Calculated properties

Ti8C5 (R-3m), Ti-site Zr (ZrTi) (4-fold site), x_Zr = 12.5%
functional: mTASK
density of electronic states g(E) within roughly 0.4 eV on either side of the Fermi level: 0.416 states/eV per atom

Pu (Fddd), (100) surface, 9.6 Å film
functional: r2SCAN+SOC
density of electronic states g(E) within roughly 0.2 eV on either side of the Fermi level: 2.384 states/eV per atom

ordered MgSe0.5Te0.5 (I-42d), (110) surface plane, film 8.8 angstroms in thickness
functional: HISS
ionization potential: 6.76 eV

Ir3B2 (Fdd2), (010) surface plane, film 9.0 angstroms in thickness
functional: HSE06
WF: 5.19 eV

Al7Nb4Ta2 (R-3m)
functional: MVS
density of electronic states g(E) within roughly 0.4 eV on either side of the Fermi level: 0.563 states/eV per atom

Hf2Ge (I4/mcm), (100) surface plane, film 13.1 angstroms in thickness
functional: HSE06
WF: 2.88 eV

SnHgSe (P3m1), (11-20) surface plane, film 4.1 angstroms in thickness
functional: HSE06
electron affinity χ: 3.61 eV

GaPt3La2Si4 (P-4m2), neutral Si-site vacancy (VSi) (site 1 of 3), 30 atoms/cell
functional: r2SCAN
average outward displacement of the defect's nearest neighbors: 0.016 Å
greatest distance moved by any host atom: 0.060 Å